{"formula": "FePt4Pd4", "sg": "I4/mmm, #139", "xc": "DFT-PBEsol", "E_f [eV per atom]": -0.10}
{"formula": "YScAuAg", "sg": "P4mm", "case": "(110) surface, 4.9 Å film", "xc": "DFT-r2SCAN", "computed E_gap [eV]": 0.00}